Calculated properties

We ran rev-vdW-DF2 on Ir(111) with adsorbed IrH(CO)2 and found that its d_min(Ir_ads-Ir_surf) is 2.66 Å, its d(H_ads–Ir_surf), shortest is 1.69 Å, its length of the longest Ir-C bond within the adsorbed species is 1.88 Å, its C–O bond length in the adsorbate is 1.15 Å and its Ir–H bond length in the adsorbate is 1.89 Å.